Compound & Space group & System & Functional & Remark & Result \\
\hline
monoclinic SnGe$_{3}$O$_{8}$ & C2 & substitutional antimony on the germanium site (site 2 of 2), site fraction 1/6 & PBEsol+D3(BJ) & - & net spin moment of the cell 0.995 μB; largest spin moment on one atom 0.208 μB \\
LiCN4H2O & - & B substituting for C in a sheet, 1 in 4 & r2SCAN+D4 & - & net spin moment of the cell 1 μB; largest spin moment on one atom 0.104 μB \\
cubic Ba$_{2}$TbSbO$_{6}$ & Fm-3m & substitutional indium on the terbium site, site fraction 1/4 & PBEsol & - & net spin moment of the cell 18.07 μB; largest spin moment on one atom 5.793 μB \\
monoclinic YMoN$_{3}$ & C2/c & substitutional vanadium on the molybdenum site, site fraction 1/8 & PBEsol & - & net spin moment of the cell 0.926 μB; largest spin moment on one atom 0.271 μB \\
monoclinic La$_{2}$Se$_{3}$ (lanthanum(III) selenide) & P2$_{1}$/m & substitutional arsenic on the selenium site (4-fold site), site fraction 1/24 & PBEsol & - & net spin moment of the cell 1 μB; largest spin moment on one atom 0.333 μB \\
CsC2O2 & C2/m & neutral Cs interstitial, 40-atom cell & TASK & - & net spin moment of the cell 1 μB; largest spin moment on one atom 0.091 μB \\
NpSi3 & P4/mmm & Hf substituting for Np, 1 in 8 & HISS & doubtful & net spin moment of the cell 3.392 μB \\
CaFeO3 & Pnma & neutral O vacancy (4-fold site), 40-atom cell & HISS & - & net spin moment of the cell 34 μB; largest spin moment on one atom 3.974 μB \\
monoclinic Ca$_{2}$MnSbO$_{6}$ & C2/m & neutral manganese antisite on the calcium site, 40-atom host supercell & LDA & not the ground state & net spin moment of the cell 21 μB; largest spin moment on one atom 4.798 μB \\
orthorhombic LaFe$_{2}$PN & Cmcm & substitutional selenium on the phosphorus site, site fraction 1/6 & PBEsol & doubtful: the cells may be in different spin or electronic states, so their differences needn't come from the stated change & net spin moment of the cell 0.518 μB \\
tetragonal Ca$_{2}$SeTe & P4/mmm & substitutional arsenic on the selenium site, with 25% arsenic & MS-PBEl & - & net spin moment of the cell 0.947 μB \\
monoclinic Lu$_{2}$TiO$_{5}$ & P2$_{1}$/m & neutral titanium interstitial, 32-atom host supercell & PBEsol & doubtful: it relaxed to a cell whose proportions differ from the given one's by over 8% & net spin moment of the cell 2 μB; largest spin moment on one atom 0.355 μB \\